Computed values

crystal & symmetry & case & method & remark & result \\
\hline
monoclinic HfO2 & P21/c & La on Hf's site next to Nb on Hf's site, charge +1, spin 1/2, about C1 symmetry, nucleus: Nb with 7 O at 1.87 to 2.27 Å, part of the defect, 4.62 Å from the atom with the most spin & HSE & not checked against measurements; the sign means little, as η is near 1 & ⁹³Nb NQCC 73.5 MHz; quadrupole asymmetry parameter 0.92 \\
monoclinic ZrO2 & P21/c & Ge on Zr's site next to Nb on Zr's site, charge -2, spin 1/2, about C1 symmetry, nucleus: Nb with 7 O at 2.00 to 2.28 Å, part of the defect and with the most spin & r²SCAN on HSE06 geometries & not checked against measurements & ⁹³Nb NQCC -101 MHz \\